Calculations on an In atom (bonded to 5 O at 2.07 to 2.25 Å) in low-density amorphous structure of InGaZnO₄ at 4.75 grams per cubic centimetre (defect-free, quenched sample 5) with LAK on r2SCAN geometries (remark: such values missed their lab check, which had only other elements; a learned potential made the glass) yield a ¹¹⁵In quadrupole coupling C_Q (eQV_zz/h) of 108 MHz.